Q: What does PBEsol at r²SCAN's lattice give for the (Ga$_{\mathrm{Al}}$–N$_{\mathrm{O}}$) defect complex in sapphire (Al$_{2}$O$_{3}$) (defect charge +4, C1 point symmetry)?
A: The mean separation of the defect's nitrogen atom from 2 neighbouring oxygen atoms is 1.382 Å.

Task: estimate the harmonic transition-state theory on optB88-vdW//rev-vdW-DF2 result for N$_{2}$O(ads) → NO(ads) + N(ads) on chd-precovered (1.9 nm⁻²) Ru(0001) (1.59 nm² cell, chd: 1,3-cyclohexadiene) (remark: the same calculation in rev-vdW-DF2 missed its lab check on clean surfaces' barriers).
Answer: log10 k$_{f}$(200 °C) in s⁻¹ 11.4, log10 k$_{f}$(300 °C) in s⁻¹ 11.7, log10 k$_{f}$(400 °C) in s⁻¹ 11.9, log10 of the reverse reaction rate per site in s⁻¹ at unit coverages and 300 °C -5.6 and log10 of the probability of reaction per impinging gas molecule at 300 °C, provided the layer does not block it 0.0

Q: What does HSE06 give for the (Ti$_{\mathrm{Zr}}$–Y$_{\mathrm{Zr}}$) defect complex in baddeleyite (ZrO$_{2}$) (charge 0, spin 1/2, about C1 symmetry, nucleus: Zr with 7 O at 2.01 to 2.35 Å, 2.19 Å from the atom with the most spin) (remark: a lower, rearranged state exists)?
A: The quadrupolar coupling constant of ⁹¹Zr is -36.9 MHz, the asymmetry of the EFG tensor is 0.27, the local spin population from Voronoi analysis is -0.015 electrons, the s-projected spin magnetization within the atom's PAW sphere is -0.002 electrons, the integrated p spin density inside the atomic PAW sphere is -0.001 electrons and the N$_{d}$↑ − N$_{d}$↓ in the atom's PAW sphere is -0.011 electrons.

Task: estimate the rev-vdW-DF2//r²SCAN+rVV10 result for the reaction 1/2 O2(g) → O(surface) on O-covered Ir(111) at a coverage of 23.6 O atoms/nm², starting from the clean surface (0.76 nm^2 surface supercell) (remark: r2SCAN+rVV10 missed its lab check; a rebuilt layer, which a real surface needn't reach; r2SCAN+rVV10's magnetism here may be an artefact).
Answer: mean reaction energy between zero coverage and this coverage -1.12 eV and mean energy change of the reaction on going from 15.7 nm⁻² to this coverage -0.91 eV

Q: What does r2SCAN give for the (P$_{\mathrm{Si}}$–P$_{\mathrm{Si}}$) defect complex in zircon (ZrSiO$_{4}$) (charge state 0)?
A: The ⟨q$_{Bader}$⟩ over 2 O atoms at 1.5 Å from the defect centre is -1.45 e, the q$_{Bader}$(O) for one atom 2.0 Å from the defect center is -1.19 e, the q$_{Bader}$(O) for one atom 2.3 Å from the defect center is -1.49 e, the q$_{Bader}$(Zr) for one atom 2.6 Å from the defect center is 2.72 e, the q$_{Bader}$(O) for one atom 2.6 Å from the defect center is -1.47 e and the ⟨q$_{Bader}$⟩ over 2 O atoms at 2.8 Å from the defect centre is -1.49 e.

Task: estimate the r²SCAN+rVV10 + harmonic transition-state theory on rescaled rev-vdW-DF2 geometries and vibrations result for Cl diffusion toward the bulk at the Si-terminated PtSi(011) surface (axes b < a < c, 1.3 Cl atoms/nm², from its most stable site on the surface to that 2.37 to 4.73 Å deep) (remark: not checked against measurements; rough, as the saddle is mainly a motion of other atoms; the saddle leads to a state with a displaced host atom).
Answer: log₁₀ k (T = 200 °C, k in s⁻¹) -65.6, log₁₀ k (T = 300 °C, k in s⁻¹) -52.1 and log₁₀ k (T = 400 °C, k in s⁻¹) -42.6

Q: What does r2SCAN give for H_i in a-In-Sn-O (In:Sn = 9:1) (153-atom model no. 3, E$_{F}$ = E$_{CBM}$, chemical potential from ½H$_{2}$) (remark: a learned potential made the glass; not checked against measurements; includes a lasting rearrangement of the glass)?
A: The most-stable-site formation energy (charge -1, OH plus two adjacent trapped electrons) is 0.90 eV.

Task: estimate the r²SCAN+rVV10 result for a top Ga atom (originally bonded to 5 F) carrying 3 Br (the surface has 3 F fewer) on (01-12) GaF$_{3}$ at the fivefold site (2.01 nm^2 surface supercell) (remark: a state may be metastable).
Answer: Bader net atomic charge (NAC) of Ga 1.69 e, total ligand charge by Bader partitioning -1.29 e, Δz(Ga), outward positive 2.45 Å, d$_{min}$(Ga–surface) 1.87 Å and number of remaining Ga–surface bonds 2

Q: What does r2SCAN give for the (Nb$_{\mathrm{Hf}}$–Si$_{\mathrm{Hf}}$) defect complex in monoclinic HfO$_{2}$ (charge 0, C1 symmetry, local vibrational mode: the highest of 2, mainly a stretch of O-Si)?
A: The modal KE fraction (O neighbour, 1.64 Å from defect Si) is 0.74, the fraction of the mode's kinetic energy localized on the defect's Si atom is 0.18 and the modal KE fraction (O neighbour, 1.71 Å from defect Si) is 0.04.

Q: What does HISS give for a nitrogen dangling bond with three Ga neighbours plus an added Cl atom, near the interface of Si$_{3}$N$_{4}$ grown on the polar faces of Al$_{0.25}$Ga$_{0.75}$N (depth 1.0 Å in the Al$_{0.25}$Ga$_{0.75}$N, N-polar (000-1) face against Si$_{3}$N$_{4}$, interface 2) (remark: one site in one model; a lower structure may be missing; the passivant also bonds to other atoms; the same calculation in HSE06 missed its lab check)?
A: The ε(+2/+1) − E$_{VBM}$, Al$_{0.25}$Ga$_{0.75}$N is 1.14 eV and the ε(+1/0) − E$_{VBM}$, Al$_{0.25}$Ga$_{0.75}$N is 1.70 eV.

Q: What does r²SCAN on r²SCAN+rVV10 geometries give for a Cl atom (bonded to Mo, and to Ti of the surface; one of 4 alike) of intact adsorbed MoCl5 on clean C54-TiSi$_{2}$(001) (coverage = 0.64/nm2) (remark: the thin slab distorts; the surface is metastable, as it has a lower form; at best metastable, as a reacted form is lower)?
A: The Bader atomic charge q(Cl) in the electronic ground state is -0.62 e, the net Bader charge of the core-ionized chlorine atom, core-hole charge included is -0.04 e, the adsorbate's uptake of Bader electrons in response to core ionisation (overstates the charge transfer) is 0.56 and the spread of the Cl 2p3/2 initial-state shifts across like atoms (highest minus lowest) is 0.08 eV.

Task: estimate the r²SCAN ΔSCF on r²SCAN+rVV10 geometries result for a C atom (bonded to 3 H and Al; C-Al 1.96 Å) of intact adsorbed AlMe2Cl on α-quartz SiO$_{2}$(10-10) carrying 7.6 nm⁻² of vicinal silanols (coverage = 0.76/nm2) (remark: its lab check passed, but had no case like this).
Answer: C 1s core-level binding energy (CLBE, from the surface's pre-adsorption vacuum level, aligned to one measured peak) 288.94 eV

Task: estimate the PBEsol ΔSCF on HSE06 geometries result for an O atom (bonded to 3 Hf at 2.00 to 2.10 Å; 2.3 Å from the defect's centre; 3.2 Å into the amorphous HfO2 from the interface) at an O vacancy (charge +2; 5.5 Å into the amorphous HfO2 from the interface) in a stack of all-amorphous HfO$_{2}$-on-In$_{3}$GaZn$_{2}$O$_{8}$ stack (remark: atoms' shifts narrowly missed their lab check; one small model of the interface; includes a wider rearrangement of the stack; atoms move off their sites; not converged with the cell's size).
Answer: ΔE$_{B}$(O 1s) referenced to the average line position inside the a-HfO$_{2}$ layer without the defect 0.26 eV and oxygen 1s chemical shift excluding final-state screening, referred to the average photoemission line inside the amorphous HfO$_{2}$ film without the defect 0.17 eV

Q: What does rev-vdW-DF2 give for an ordered monolayer of the carboxylic acid C19H38O2 (R-COOH → RCOO* + ½ H2, R = octadecyl) on pristine (111) facet of Pt (remark: this kind of calculation missed its lab check)?
A: The most stable coverage by energy per molecule (among 3.75, 4.28 and 5) is 4.28 molecules/nm².

Q: What does LAK on r²SCAN geometries give for an O atom (bonded to 2 Ga and 1 Zn; 3.07 Å from the defect) at an O vacancy (charge 0; the missing O was bonded to 2 Ga and 1 Zn; nearest metals Ga at 1.5 Å, Ga at 1.6 Å, Zn at 2.4 Å, Zn at 3.1 Å and Ga at 3.2 Å) in amorphous GaZnO_x (Ga/Zn = 2/1) (remark: such values missed their lab check; a learned potential made the glass)?
A: The oxygen-17 quadrupolar coupling C_Q is 5.62 MHz.

Task: estimate the PBEsol result for a lone Mn ad-atom on Ag(100) (remark: the same calculation in r2SCAN+rVV10 missed its lab check on barriers).
Answer: minimum activation energy for surface diffusion by hopping 0.587 eV and activation barrier for atomic exchange between the adatom and the surface layer 0.567 eV

Task: estimate the r2SCAN result for an In atom (bonded to 5 O at 2.07 to 2.34 Å) in amorphous InZnO_x (In/Zn = 2/1) (pristine structure from quench run 6) (remark: such values missed their lab check, which had only other elements; a learned potential made the glass).
Answer: quadrupole coupling constant C_Q of ¹¹⁵In 165 MHz and asymmetry η$_{Q}$ of the quadrupole coupling tensor 0.31

Q: What does LAK on r²SCAN geometries give for an H atom (of a hydroxyl; nearest O at 0.983 and 1.85 Å; its O has Zn at 1.98 Å (which has 4 O), Zn at 2.15 Å (5 O), In at 2.33 Å (6 O)) at interstitial H (charge +1; as a hydroxyl; nearest metals Zn at 2.4 Å, Zn at 2.4 Å, Zn at 2.5 Å, In at 2.8 Å and Ga at 2.8 Å) in amorphous 1:3:6 indium-gallium-zinc oxide (remark: such values missed their lab check, which had only other elements; a learned potential made the glass; includes a lasting rearrangement of the glass)?
A: The quadrupolar coupling C_Q(²H) is 0.237 MHz and the asymmetry η$_{Q}$ of the quadrupole coupling tensor is 0.05.

Task: estimate the r²SCAN+rVV10 result for hexagonal WS$_{2}$ [P6$_{3}$/mmc] (polytype 2H, tensile axis [10-10], other σ$_{ij}$ = 0).
Answer: transverse strain along [-12-10] at 1% tensile strain -0.2 %, transverse strain along [-12-10] at 2.5% tensile strain -0.5 %, transverse strain along [-12-10] at 5% tensile strain -1.0 %, transverse strain along [-12-10] at 7.5% tensile strain -1.5 %, transverse strain along [-12-10] at 10% tensile strain -1.9 % and transverse strain along [-12-10] at 12.5% tensile strain -2.4 %

Q: What does transition-state theory on r²SCAN+rVV10 give for the reaction Si-O + H2S → Si-SH + H-O of one molecule with one Si-O bond in organosilicate glass (SiCOH) with 25% of its bridges as Si-CH$_{2}$-Si (Si$_{32}$C$_{16}$O$_{48}$H$_{32}$ model) (one site picked for a low-lying product, d(Si–O) = 1.62 Å, ∠Si–O–Si = 131°, attacked Si bound to 4 O, leaving O to 2 Si) (remark: not checked against measurements; the glass is a bond-switching model; no tunnelling or back reaction)?
A: The base-10 logarithm of the ZPE-inclusive rate prefactor in s⁻¹ at 25 °C is 11.0, the log10(k/s⁻¹) at 400 °C, with the molecule already next to the bond is -9.7, the log10(r/s⁻¹) for the per-bond rate r at 400 °C and an equilibrium gas pressure of 1 bar is -13.7, the base-10 logarithm of the ZPE-inclusive rate prefactor in s⁻¹ at 400 °C is 11.2, the log10(k/s⁻¹) at 900 °C, with the molecule already next to the bond is -0.8 and the log10(r/s⁻¹) for the per-bond rate r at 900 °C and an equilibrium gas pressure of 1 bar is -5.6.

Task: estimate the HISS result for missing O atom near the interface of amorphous ZrO$_{2}$ with amorphous Al$_{2}$O$_{3}$ (0.9 Å into the a-Al$_{2}$O$_{3}$ from interface 1) (remark: one site in one model; shallow levels aren't counted; includes a wider rearrangement of the stack; a lower structure may be missing).
Answer: energetically favored charge state with the Fermi level at the top of the valence band of amorphous ZrO$_{2}$ 2 e and equilibrium defect charge in the n-type limit, E$_{F}$ = E$_{C}$ of amorphous ZrO$_{2}$ 0.00 e

Task: estimate the PBEsol ΔSCF on r²SCAN+rVV10 geometries result for an S atom (in SH; bonded to H, and to Ge of the surface) of the adsorbed product of the step H2S → SH* + H* (H2S dissociates at a bond to H) on bare Ge(100), with buckled dimers (p(2×2)) (coverage 0.78 per nm²) (remark: not checked against measurements; the product may have lower forms).
Answer: S 2p3/2 XPS peak shift in binding energy, referenced to S with 2 bonded H neighbours in H$_{2}$S vapour -3.45 eV

Q: What does rev-vdW-DF2 give for the elementary step *CHNH$_{2}$ → *CNH$_{2}$ + *H on tetragonal-phase MoSi$_{2}$(110) with mixed Mo/Si termination (remark: not checked against measurements)?
A: The reaction energy for separately adsorbed reactants and products is -0.29 eV.

Q: What does G0W0@ωB97X-D3(BJ)//ωB97X-D3(BJ) give for gaseous Mo(cod)(CO) (name: carbonyl(1,5-cyclooctadiene)molybdenum) (remark: not checked against measurements)?
A: The binding energy of occupied level 1, counted from the highest, with levels of like energy grouped is 6.2 eV, the binding energy of occupied level 2, counted from the highest, with levels of like energy grouped is 7.3 eV, the binding energy of occupied level 3, counted from the highest, with levels of like energy grouped is 7.7 eV, the binding energy of occupied level 4, counted from the highest, with levels of like energy grouped is 9.3 eV, the binding energy of occupied level 5, counted from the highest, with levels of like energy grouped is 9.5 eV and the binding energy of occupied level 6, counted from the highest, with levels of like energy grouped is 11.3 eV.